Simulation summary

| Compound | Symmetry | Functional | Reuss lower bound on the bulk modulus at room temperature from GGA-PBEsol [GPa] |
|---|---|---|---|
| Li3In | Fm-3m | PBEsol, Reuss's bound at 300 K | 23 |
| tetragonal La₂Yb₂Sb₃ | I4̄ | PBEsol, Reuss's bound at 300 K | 50.5 |